{"formula": "molybdenum triboride(0001) surface", "sg": "R-3m, No. 166", "case": "terminated by half a plane of Mo, with 3 B beneath", "xc": "r2SCAN meta-GGA", "work function Φ [eV]": 2.60}